First-principles data

O9 P3 Pr1 in C222₁ by r²SCAN (remark: 4f levels left out) -> band gap pressure coefficient 45.7 meV/GPa, calculated dE_g/d ln V -3.31 eV, calculated derivative of the smallest direct gap with respect to ln V -3.29 eV, bulk modulus B 72.3 GPa
O4 Se1 Zn1 in Pnma by r²SCAN -> band gap pressure coefficient 24.9 meV/GPa, calculated dE_g/d ln V -1.63 eV, calculated derivative of the smallest direct gap with respect to ln V -1.63 eV, bulk modulus B 65.4 GPa
Gd2 Hf1 O5 in Cmcm by r²SCAN -> band gap pressure coefficient 5.0 meV/GPa, calculated dE_g/d ln V -0.74 eV, calculated derivative of the smallest direct gap with respect to ln V -1.20 eV, normalized volume derivative of the magnetic moment, (V/M)(dM/dV) 0.02, bulk modulus B 148 GPa
CuFeV4O12 in C2 by r2SCAN+U -> band gap pressure coefficient -6.6 meV/GPa, calculated dE_g/d ln V 0.45 eV, calculated derivative of the smallest direct gap with respect to ln V 0.45 eV, normalized volume derivative of the magnetic moment, (V/M)(dM/dV) 0.03, bulk modulus B 67.6 GPa
Ba1 O4 in C2 by r²SCAN -> band gap pressure coefficient -26.7 meV/GPa, calculated dE_g/d ln V 0.96 eV, calculated derivative of the smallest direct gap with respect to ln V 1.33 eV, normalized volume derivative of the magnetic moment, (V/M)(dM/dV) 0.20, bulk modulus B 35.9 GPa
As6 Sn2 Sr5 in Pbam by r2SCAN+rVV10 -> band gap pressure coefficient 29.1 meV/GPa, calculated dE_g/d ln V -1.31 eV, calculated derivative of the smallest direct gap with respect to ln V -1.35 eV, bulk modulus B 45.0 GPa
Ca1 Hf1 Mn2 O6 in R3 by r2SCAN+U -> band gap pressure coefficient -29.3 meV/GPa, calculated dE_g/d ln V 4.11 eV, calculated derivative of the smallest direct gap with respect to ln V 4.50 eV, normalized volume derivative of the magnetic moment, (V/M)(dM/dV) 0.14, bulk modulus B 140 GPa
Cl4 Cs1 O1 V1 in C2 by r2SCAN+rVV10 -> band gap pressure coefficient -5.4 meV/GPa, calculated dE_g/d ln V 0.07 eV, calculated derivative of the smallest direct gap with respect to ln V 0.05 eV, bulk modulus B 13.6 GPa
LiCd2AlTe4 in I-4 by r2SCAN+rVV10 -> band gap pressure coefficient 97.3 meV/GPa, calculated dE_g/d ln V -3.62 eV, calculated derivative of the smallest direct gap with respect to ln V -3.62 eV, bulk modulus B 37.2 GPa
B4 Mo1 Tb1 in Pbam by r²SCAN (remark: 4f levels left out) -> band gap pressure coefficient -4.9 meV/GPa, calculated dE_g/d ln V 1.08 eV, calculated derivative of the smallest direct gap with respect to ln V 0.62 eV, bulk modulus B 222 GPa
C₁₀H₁₄CoN₈O₂ in P-1 by r2SCAN+rVV10 -> band gap pressure coefficient -22.6 meV/GPa, calculated dE_g/d ln V 0.34 eV, calculated derivative of the smallest direct gap with respect to ln V 0.22 eV, normalized volume derivative of the magnetic moment, (V/M)(dM/dV) 0.01, bulk modulus B 14.9 GPa
As1 F1 O1 in P2₁ by r2SCAN+rVV10 -> band gap pressure coefficient -24.3 meV/GPa, calculated dE_g/d ln V 0.27 eV, calculated derivative of the smallest direct gap with respect to ln V 1.48 eV, bulk modulus B 11.0 GPa
Fe3Al2Si3O12 in Cc by r2SCAN+U -> band gap pressure coefficient -4.3 meV/GPa, calculated dE_g/d ln V 0.77 eV, calculated derivative of the smallest direct gap with respect to ln V 1.00 eV, normalized volume derivative of the magnetic moment, (V/M)(dM/dV) 0.02, bulk modulus B 180 GPa [experiment: Fe3Al2Si3O12 (garnet, Ia-3d): bulk modulus 176 GPa (298 K, adiabatic)]
Al5As3S3 in Pmm2 by r²SCAN -> band gap pressure coefficient -59.1 meV/GPa, calculated dE_g/d ln V 3.06 eV, calculated derivative of the smallest direct gap with respect to ln V 3.06 eV, bulk modulus B 51.7 GPa
Bi1 Cu1 O2 in C2/m by r²SCAN -> band gap pressure coefficient -27.7 meV/GPa, calculated dE_g/d ln V 1.39 eV, calculated derivative of the smallest direct gap with respect to ln V 0.35 eV, bulk modulus B 50.2 GPa
LuPS4 in P21/c by r2SCAN+rVV10 -> band gap pressure coefficient -36.5 meV/GPa, calculated dE_g/d ln V 0.81 eV, calculated derivative of the smallest direct gap with respect to ln V 0.81 eV, bulk modulus B 22.2 GPa
C7H5MnNO5 in P21/c by r2SCAN+rVV10 -> band gap pressure coefficient -101 meV/GPa, calculated dE_g/d ln V 3.21 eV, calculated derivative of the smallest direct gap with respect to ln V 3.21 eV, normalized volume derivative of the magnetic moment, (V/M)(dM/dV) 0.02, bulk modulus B 32.0 GPa
SrCuF6 in P-1 by r²SCAN -> band gap pressure coefficient -6.1 meV/GPa, calculated dE_g/d ln V 0.30 eV, calculated derivative of the smallest direct gap with respect to ln V 0.00 eV, normalized volume derivative of the magnetic moment, (V/M)(dM/dV) -0.14, bulk modulus B 49.0 GPa
Al1 La3 S6 in Cmc2₁ by r2SCAN+rVV10 -> band gap pressure coefficient -25.2 meV/GPa, calculated dE_g/d ln V 1.61 eV, calculated derivative of the smallest direct gap with respect to ln V 1.61 eV, bulk modulus B 63.9 GPa
Cs1 Mo2 O8 V1 in P-3m1 by r2SCAN+U -> band gap pressure coefficient -27.1 meV/GPa, calculated dE_g/d ln V 0.65 eV, calculated derivative of the smallest direct gap with respect to ln V 0.65 eV, normalized volume derivative of the magnetic moment, (V/M)(dM/dV) 0.03, bulk modulus B 24.0 GPa
C₁₂H₁₀N₂S₂Sn in P-1 by r2SCAN+rVV10 -> band gap pressure coefficient -86.3 meV/GPa, calculated dE_g/d ln V 0.99 eV, calculated derivative of the smallest direct gap with respect to ln V 0.82 eV, bulk modulus B 11.4 GPa
Ag1 F6 Pd2 in P4₂/mnm by r²SCAN -> band gap pressure coefficient -22.4 meV/GPa, calculated dE_g/d ln V 1.96 eV, calculated derivative of the smallest direct gap with respect to ln V 0.88 eV, normalized volume derivative of the magnetic moment, (V/M)(dM/dV) -0.06, bulk modulus B 87.8 GPa
alpha-Ni₂P₂O₇ in P2₁/c by r2SCAN+U -> band gap pressure coefficient -1.6 meV/GPa, calculated dE_g/d ln V 0.22 eV, calculated derivative of the smallest direct gap with respect to ln V 0.05 eV, normalized volume derivative of the magnetic moment, (V/M)(dM/dV) 0.01, bulk modulus B 135 GPa
C₃₂H₂₆N₂O₂S₄ in P-1 by r2SCAN+rVV10 -> band gap pressure coefficient -47.6 meV/GPa, calculated dE_g/d ln V 0.54 eV, calculated derivative of the smallest direct gap with respect to ln V 0.54 eV, bulk modulus B 11.3 GPa